DFT results

Sc2PBr2Cl [Pmmm] by r²SCAN (remark: doubtful: it includes the strain energy of another functional's geometry) -> ΔH$_{mix}$ relative to Sc$_{2}$PBr$_{3}$ (P4/mmm) and Sc$_{2}$PCl$_{3}$ (P4/mmm) 21.65 meV atom⁻¹